Calculated properties

reconstructed m-HfO₂(001) (initially bare) with 2.8 per nm² of O→2 Cl substitutions, recoil ejection of HfCl from the surface, 17.78 eV recoil along the outward surface normal applied to HfCl as a unit, bridging ligands included, 4 Hf-O, 1 Hf-Cl and 1 Cl-Hf surface bonds, Hf 3.39 Å beneath the topmost atom, 1.06 nm² supercell, T = 0 K, single MD trajectory, fragment taken as the kicked atoms with any ligands carried along, less any that detached by r²SCAN molecular dynamics (remark: may be off, as the trajectory didn't conserve energy well) => magnetization inside the outgoing fragment's atomic spheres at 141.91 fs 0.00 Bohr magnetons, magnetization inside the outgoing fragment's atomic spheres at 174.72 fs 0.00 Bohr magnetons, magnetization inside the outgoing fragment's atomic spheres at 204.72 fs 0.00 Bohr magnetons, magnetization inside the outgoing fragment's atomic spheres at 237.72 fs 0.00 Bohr magnetons, magnetization inside the outgoing fragment's atomic spheres at 267.72 fs 0.00 Bohr magnetons, magnetization inside the outgoing fragment's atomic spheres at 305.36 fs 0.00 Bohr magnetons